* intermetallic FeCo$_{8}$ in I4/mmm, uniaxially strained by +1.6% along [100]: MEAM (force field) strain energy E$_{s}$ 2.000 meV/atom, σ (uniaxial, tension positive) 3.521 GPa